PET-OMat-S (machine-learned potential) gives ordered InP0.25As0.75 (space group No. 12) a mean atomic volume of 23.1 Å^3/atom.